First-principles data

uncovered, distorted (100) face of TaN in its cubic phase, Si atom (bonded to 4 H, and to N of the surface) of intact adsorbed SiH4, adsorbed at a surface density of 0.65 × 10¹⁴ per cm² by r²SCAN ΔSCF on r²SCAN+rVV10 geometries (remark: its lab check passed, but had no case like this; the thin slab distorts; the surface is metastable, as it has a lower form; the slab is probably too thin, so it may be 0.4 eV off; at best metastable, as a reacted form is lower) -> core-level Si 2p3/2 binding energy (from the Fermi level, calibrated to one measured line) 101.56 eV
ordered Hf0.5Zr0.5O2 in P-1, lanthanum replacing hafnium (LaHf), ordered alloy by r²SCAN with HSE06 band edges (remark: this method missed its lab check) -> highest stable charge 1 e, lowest stable charge -1 e
gas-phase ion-pair formation e⁻ + In(allyl)Me2 → In(allyl)Me⁺ + CH3⁻ + e⁻ by B2GP-PLYP-D3(BJ)//ωB97X-D3(BJ) (remark: not checked against measurements) -> thermochemical threshold energy at 0 K 8.48 eV
first transition state in the aqueous cleavage of the Sb-O bond of Sb(OH)2-OSb(OH)2 (a cluster model of the native oxide of a III-V compound of Sb) by HF, 3 further explicit waters, etchant at 1 mol/L, associative path; at this point: Sb-F forms and 2 H transfers by B3LYP-D4/C-PCM -> Sb-O distance (bond to the leaving group) 1.987 Å, magnitude of the imaginary frequency 99 cm-1, Sb-F distance (forming bond) 2.745 Å, angle between the forming bond and the bond to the leaving group 88 degrees
gaseous 1,3-diisopropyltriazene (Htriaz), C atom (bonded to H, N and 2 C; C-N 1.47 Å, C-C 1.52 Å), isolated, in vacuum by HSE06 ΔSCF on r²SCAN+rVV10 geometries -> core-level C 1s binding energy (from the vacuum level, calibrated to one measured line) 291.02 eV, core-level C 1s binding-energy shift (relative to C bonded to 4 H in gaseous CH4) 0.18 eV
amorphous mixed oxide of indium, gallium and zinc in the atomic proportions 2:2:1, In atom (bonded to 6 O; 2.86 Å from the defect) at interstitial H (charge -1; as a hydroxyl; nearest metals Ga at 2.3 Å, In at 2.6 Å, In at 2.7 Å, Ga at 2.7 Å and In at 2.9 Å) by r²SCAN (remark: such values missed their lab check, which had only other elements; a learned potential made the glass; the structure isn't a minimum in HSE06; metals trap two of the electrons, and in HSE06 such forms are almost never as stable as charge +1; the sign means little, as η is near 1) -> quadrupole coupling C_Q of ¹¹⁵In 121 MHz, field-gradient asymmetry η 0.93
dissociation of adsorbed MoO2F into adsorbed MoO2 and F on Mo(321) by r²SCAN+rVV10//rev-vdW-DF2 (remark: this method puts whole depositions too far uphill) -> reaction energy (each species adsorbed separately) -1.10 eV
amorphous mixed oxide of indium, gallium and zinc in the atomic proportions 2:1:1, In atom (bonded to 4 O at 2.05 to 2.12 Å), melt-quench model no. 5, without defects by r²SCAN with semicore states (remark: such values missed their lab check, which had only other elements; a learned potential made the glass) -> quadrupole coupling C_Q of ¹¹⁵In -360 MHz
gaseous MoMe2, name: dimethylmolybdenum by ωB97M-V//ωB97X-D3(BJ) (remark: not checked against measurements) -> vertical ionization energy 7.38 eV, adiabatic ionization energy 7.31 eV
3C-SiC in F-43m, N migration by the interstitial mechanism, path: the lowest for long-range travel, charge 0 by HSE06 (remark: not checked against measurements) -> migration barrier 2.12 eV
the reaction Ni(cyclo[CCHCHCHCH])(CH2CHCH2)* → Ni(CH2CHCH2)* + cyclo[CCHCHCHCH]* on Al/Ni-terminated NiAl(110) by optB88-vdW//rev-vdW-DF2 (remark: this method puts whole depositions too far uphill) -> reaction energy (each species adsorbed separately) 0.23 eV
Si2H6* + F* → SiH3SiH2* + HF* on the Si-terminated (10-11) surface of hexagonal MoSi2 by harmonic transition-state theory on optB88-vdW//rev-vdW-DF2 (remark: the same calculation in rev-vdW-DF2 missed its lab check on barriers; a bond is so stretched that an adsorbate may be little more than its pieces) -> log10 of the backward rate constant in s⁻¹ (300 °C, per site at unit coverages) 3.3
gas-phase reaction MoOF4 + B(OH)(OSiH3)2 → MoO(OB(OSiH3)2)F3 + HF, second reactant: a molecular model of boron's hydroxyl; surface modeled: silica by ωB97M-V//ωB97X-D3(BJ) (remark: not checked against measurements) -> activation enthalpy at 298 K (from separated reactants, singlet path) 27.1 kJ/mol
HCHO* → CH2* + O* on Ir(111) precovered with 13.6 F/nm², slab area 1.03 × 10⁻¹⁴ cm² per cell by optB88-vdW//rev-vdW-DF2 (remark: the same calculation in rev-vdW-DF2 missed its lab check on clean surfaces' barriers; the barrier may be too high, as the path starts above the reactants' lowest state; any barrier to entering the layer is left out) -> energy of the transition state relative to the gas-phase reactant -0.19 eV
V_O defect in the interface region of a-Al2O3 on a-InGa3Zn2O8, 0.4 Å into the amorphous Al2O3 from interface 2, total charge +1, reaction: H in the O vacancy → the vacancy + H on a nearby anion by HISS + transition-state theory with a kT/h prefactor (remark: one path at one site in one model; the products have a lower arrangement; not checked against measurements) -> log10 of the zero-point-corrected reverse rate per second (at 125 °C) 10.2, log10 of the zero-point-corrected reverse rate per second (at 400 °C) 11.5
SiH3Cl adsorbed on CsCl-type RuSi(110) with Ru/Si termination by rev-vdW-DF2 (remark: some starts fell apart, so it may be short-lived) -> shortest bond from adsorbate Si to surface Ru 2.43 Å, shortest bond from adsorbate H to surface Ru 1.68 Å, longest Si-H bond length within the adsorbate 1.82 Å, Si-Cl bond length within the adsorbate 2.09 Å
zero-bias junction of w-Al0.67Sc0.33N(0001) with Hf-terminated HfN(111) on both sides, 8 cation layers thick, ordered alloy with minority cations in zigzag chains, rock-salt HfN strained to match the film, abrupt interfaces, single domain by r²SCAN+rVV10 (remark: not checked against measurements; a band edge is near the Fermi level in r2SCAN+rVV10, so carriers may spill into the film) -> out-of-plane zero-field polarization of the structure in the film's middle (counted from the layered hexagonal structure) 103.6 μC/cm², electric displacement field in the film's middle 102.3 μC/cm²
gas-phase reaction ZnCl(OiPr) → ZnHCl + Me2CO by ωB97M-V//PBE0-D3(BJ) (remark: not checked against measurements) -> reaction enthalpy at 298 K 64.1 kJ/mol, Gibbs energy of reaction at 298 K and 1 bar 16 kJ/mol, Gibbs energy of reaction at 500 K and 1 bar -17 kJ/mol, Gibbs energy of reaction at 700 K and 1 bar -51 kJ/mol
clean Cu(111), surface Cu atom (bonded to 9 Cu, and to I and Sn of the adsorbate; level with the adsorbate-free surface's top heavy atom; one of 2 alike) beside reacted SnI4 (split into I2Sn (on Cu) and 2 × I (on Cu)), adsorbed at a surface density of 1.14 × 10¹⁴ per cm² by r²SCAN+rVV10 (remark: other products may be lower) -> shortest bond length Cu-Cu 2.49 Å, longest bond length Cu-Cu 2.54 Å, bond length Cu-I (to the adsorbate) 2.77 Å, bond length Cu-Sn (to the adsorbate) 2.88 Å
bare m-HfO2(-111) surface, F atom (bonded to Mo; F-Mo 1.82 Å; one of 2 alike) of intact adsorbed MoF6, adsorbed at a surface density of 0.76 × 10¹⁴ per cm² by r²SCAN ΔSCF on r²SCAN+rVV10 geometries (remark: not checked against measurements; at best metastable, as a reacted form is lower; less sure, as electrons probably drifted into a level that the hole pulls down) -> core-level F 1s binding-energy shift (relative to F bonded to Mo in gaseous MoF6) -2.25 eV, final-state (screening) part of the F 1s shift (relative to F bonded to Mo in gaseous MoF6) -1.81 eV
single interstitial Ag atom in a-SiO2, total charge +1, EF halfway between the band edges, sample mean over cells with the metal at each cell's lowest-energy site by HSE06 on r²SCAN geometries (remark: not checked against measurements; a learned potential made the glass) -> solution energy (against a free Ag atom) -1.04 eV
O vacancy adjacent to the Si(001)/SiO2 interface in model 2, 0.3 Å into the amorphous SiO2 from interface 1, total charge 0, reaction: Si-Si + H2O → Si-OH + H-Si by RPBE + transition-state theory with a kT/h prefactor (remark: one path at one site in one model; the bonds that change differ from those named; not checked against measurements) -> log10 of the zero-point-corrected forward rate per second (at 125 °C) 9.8, log10 of the zero-point-corrected forward rate per second (at 400 °C) 11.3, log10 of the zero-point-corrected reverse rate per second (at 125 °C) -8.6, log10 of the zero-point-corrected reverse rate per second (at 400 °C) 0.4
C54 TiSi2(001) / 4 atomic planes of bcc Ta(110) / bcc Mo(110) junction, bottom to top, 6:15:16 surface-cell matching, strain up to 4%, close-packed rows rotated by 1° then 0° from one crystal to the next, a < b < c by PBEsol + Landauer transport (remark: the same calculation in r2SCAN missed its lab check on sharp joins of pure metals; an idealized interface) -> specific resistance 2.63 fΩ m², mean electron reflection probability (incident from the lower TiSi2) 53.0 %, mean electron reflection probability (incident from the upper Mo) 78.6 %, Landauer conductance per area 0.2501 ×10¹⁵ S/m²
a free-standing (110) film of 8 cation layers cut from anatase (I41/amd) TiO2, bare by r²SCAN+rVV10 (remark: not checked against measurements) -> mean cation Bader charge in cation layer 1 (counted from the surface, mean of both faces) 2.21 e, mean cation Bader charge in cation layer 2 (counted from the surface, mean of both faces) 2.28 e, mean cation Bader charge in cation layer 3 (counted from the surface, mean of both faces) 2.35 e, mean cation Bader charge in cation layer 4 (counted from the surface, mean of both faces) 2.34 e
RuCl(CO)3* + AlH3Cl* → RuHCl(CO)3* + AlH2Cl* on Ru(0001) by harmonic transition-state theory on rev-vdW-DF2 (remark: this method missed its lab check on barriers; only an estimate, as no saddle converged) -> log10 of the forward rate constant in s⁻¹ (200 °C, per site at unit coverages) 1.1, log10 of the forward rate constant in s⁻¹ (300 °C, per site at unit coverages) 3.3, log10 of the forward rate constant in s⁻¹ (400 °C, per site at unit coverages) 4.8
interstitial fluorine in amorphous indium zinc oxide (In:Zn = 1:2), at a site where it rests at charge -1 as a fluoride ion, with F bonded to In at 2.23 Å, Zn at 2.32 Å, In at 2.53 Å, In at 2.56 Å, Fermi level at the conduction band minimum, against ½F2 by DD-PBE0 (remark: a learned potential made the glass; not checked against measurements; one site in one model) -> formation energy (charge -1) -3.24 eV
Al in Fm-3m, La substituting for Al at an intrinsic stacking fault (ISF) on (111) by r²SCAN (VASP) (remark: this method missed its lab check) -> change in the fault energy per 1% of sites (estimated for a dilute random solution) -33.6 mJ/m²
substitutional defect Ta_W in an unsupported 2H-WSe2 sheet one monolayer thick by dielectric-dependent range-separated hybrid r²SCAN (remark: a charge is only barely stable) -> most stable charge with Fermi level in mid gap -1 e, highest stable charge 1 e, lowest stable charge -1 e
TiO2 (anatase, 16 f.u.) with Al on 1 of the Ti sites and 1 H in interstitial positions, lowest-energy configuration found, zero stress, space group P1, axes of the ideal anatase cell with a ≤ b by PBEsol on r²SCAN+rVV10 geometries (remark: this method missed its lab check) -> optical permittivity along a 6.59, optical permittivity along b 6.50, optical permittivity along c 5.97
As–Br bond cleavage on electron attachment to gas-phase AsBr giving Br⁻ and neutral As by ωB97M-V//ωB97X-D3(BJ) (remark: not checked against measurements) -> thermochemical threshold energy at 0 K -0.66 eV
amorphous Si3N4 with NH2 and NH surface densities of 4.3 and 4.3 nm⁻², respectively, surface Si atom (bonded to 3 N, and to Br of the adsorbate; 1.3 Å below the adsorbate-free surface's top heavy atom) beside reacted HfBr4 (split into Br3Hf (on N) and Br (on Si)), adsorbed at a surface density of 0.86 × 10¹⁴ per cm² by r²SCAN on r²SCAN+rVV10 geometries (remark: one small patch, and a learned potential made the glass; the surface is metastable, as it has a lower form; other products may be lower) -> Bader charge of Si (ground state) 2.99 e, Bader charge of Si (with the core hole, counting its charge) 2.68 e
NiCl2(10-14), reaction NiI* + Cl* → Ni vacancy + NiClI(g) at a top Ni atom (originally bonded to 5 Cl), periodic surface cell, 1.44 nm² in area by HSE06-D3(BJ)//r²SCAN+rVV10 (remark: not checked against measurements) -> desorption energy of the etch product 3.34 eV